Calculated properties

Compound & Theory & Remark & Reaction energy with each species adsorbed separately [eV] \\
\hline
C2H5* → CH3* + CH2* on Ru(0001) & optB88-vdW//rev-vdW-DF2 & not checked against measurements & -0.24 \\